Calculated properties

Formula  Symmetry  System  Method  Remark  Result
(001) K2NdP2S7 surface  P21/c, monoclinic  outermost layer S, subsurface S and K  r²SCAN+rVV10  4f levels left out  filled surface states above valence top 0.42 eV; tensile surface stress averaged over directions 0.1 N/m
silver cadmium phosphide (Ag2Cd3P10)  R3m, rhombohedral  P vacancy (V_P), Wyckoff 9b, (x, y, z) = (0.18, 0.82, 0.24)  r²SCAN with HSE06 band edges  -  emission width at 300 K (hole capture at charge 0) 0.30 eV
zircon-type AsO4Y  I41/amd, tetragonal  As self-interstitial (As_i)  HSE06  -  transition level above valence band (0/-1) 4.81 eV; transition level below conduction band (0/-1) 1.30 eV; transition level above valence band (-1/-3) 5.24 eV; transition level below conduction band (-1/-3) 0.87 eV
Ag2GeS3  Cmc21  interstitial Ag  DD-RSH-CAM  -  transition level above valence band (+1/-1) 1.89 eV; transition level below conduction band (+1/-1) 0.17 eV
Ba2Ge2Te5  Pna21, orthorhombic  Ge vacancy (V_Ge), 4a position with (x, y, z) = (0.06, 0.52, 0.36)  r²SCAN+rVV10 with HSE06 band edges  further charges may be stable  unpaired electrons (charge +2) 0.00; unpaired electrons (charge 0) 0.00; unpaired electrons (charge -1) 1; unpaired electrons (charge -2) 0.00
rhombohedral AlLaO3  -  La vacancy (V_La)  HSE06  another spin is within 0.1 eV  net spin moment (charge 0) 3 μB
ClCuTe2  P21/c, monoclinic  -  r²SCAN+rVV10  -  energy of formation -0.4 eV per atom
Ge0.625Ag0.375S  Pnma  random alloy  r²SCAN+rVV10  -  volume 19 Å³ per atom
Al3H7S  P3m1, trigonal  -  r²SCAN+rVV10  -  calculated layer band gap 4.25 eV
tantalum sulfide (Ta2S3)  P21/m, monoclinic  (10-2)-oriented surface, outermost layer S (out of TaS), subsurface Ta, S, Ta, TaS and S  r²SCAN  -  work function 4.0 eV
SrPdO3  C2221  (010) surface, ending in half a plane of Sr2O2 over 2 O, from the bulk band edges  r²SCAN  -  ionization potential 4.8 eV
potassium silver selenide (KAgSe)  P4/nmm, tetragonal  (110)-oriented surface, outermost layer half a layer of Ag, subsurface KSe, from the bulk band edges  HSE06  -  ionization potential 4.3 eV
Ba-La-Pt-Zn compound BaLaPt2Zn2  P-3m1, trigonal  (10-11)-oriented surface, outermost layer half a layer of Ba, subsurface Zn  r²SCAN  -  surface energy 0.9 J/m²
sapphire (Al2O3)  -  La–Zn defect pair (La_Al–Zn_Al)  HSE06  La_Al–Zn_Al(+3) may not be converged; the host may rearrange around La_Al–Zn_Al(+3)  binding energy (positive if they attract) (Fermi level at the valence band's top) 0.17 eV
hafnium titanium sulfide (Hf2TiS6)  C2/m, monoclinic  vanadium-for-Hf substitution  HSE06  -  transition level above valence band (0/-1) 0.37 eV; transition level below conduction band (0/-1) 0.94 eV
zinc vanadium oxide (Zn2V2O7)  P-1, triclinic  (001)-oriented surface, outermost layer 2 O, subsurface Zn, from the bulk band edges  r²SCAN  -  ionization potential 7.5 eV